DFT results

PBEsol ΔSCF on r²SCAN+rVV10 geometries run on bare Cu(100), surface Cu atom (bonded to 8 Cu, and to C and Mo of the adsorbate; 0.1 Å above the adsorbate-free surface's top heavy atom; one of 4 alike) beside reacted Mo(CO)6 (split into C5MoO5 (on Cu) and CO (on Cu)), coverage 0.99 per nm² (remark: its lab check passed, but had no case like this; other products may be lower) finished: core-level Cu 2p3/2 binding energy (from the Fermi level, calibrated to one measured line) = 932.78 eV, core-level Cu 2p3/2 binding-energy shift (relative to the substrate's own line) = -0.03 eV